{"compound": "Mo(C6H6)(CO)(a) → Mo(CO)(a) + C6H6(a) on oxygen-precovered molybdenum (110) at 8.0 O nm⁻²", "system": "surface cell area 1.12 nm²", "method": "rev-vdW-DF2", "remark": "this method missed its lab check on clean surfaces' barriers; the layer rearranges into a higher form than its reference, and a lower one may exist; the barrier may be too high, as the path starts above the reactants' lowest state; only an estimate, as no saddle converged", "activation energy (E_a) relative to the adsorbed reactant state [eV]": 2.10, "reverse barrier height, E_b,rev, from products at infinite separation on the surface [eV]": 1.55}
{"compound": "the reaction Ru(tmm)(CO)2* → Ru(tmm)(CO)* + CO* on Ru(10-15)", "system": "tmm: trimethylenemethane", "method": "rev-vdW-DF2", "remark": "this method missed its lab check", "activation energy (E_a) relative to the adsorbed reactant state [eV]": 0.18}
{"compound": "the reaction CHCHCHCHCHCH* → CHCHCHCHCHC* + H* on Rh(111)", "method": "r2SCAN+rVV10//rev-vdW-DF2", "remark": "the same calculation in rev-vdW-DF2 missed its lab check; the slab's lower magnetic state isn't used", "activation energy (E_a) relative to the adsorbed reactant state [eV]": 0.33}